Calculated properties

- AgZn2Ga [R3m]: N12 V/N 15.8 A^3/atom
- TaPt [Cmcm], +1.5% biaxial strain in the (010) plane: DFT (PBEsol) V/N 16.6 A^3/atom
- NiHgF6 [R-3]: PET-OMat-S (machine-learned potential) V/N 13.6 A^3/atom
- MgZnO2 [I41/amd], -0.8% uniaxial strain along [001]: WC V/N 9.6 A^3/atom
- PdTe5 [P2/m]: DFT (PBEsol) V/N 27.7 A^3/atom
- HfPt4Se9Te [P3m1]: BEEF-vdW V/N 24.9 A^3/atom
- CuCdLa2 [P4/mmm, #123]: r2SCAN+SOC V/N 27.1 A^3/atom
- RuNbTa2 [P4/mmm, #123], biaxially strained by -2.25% in the (100) plane: OFR2 V/N 16.1 A^3/atom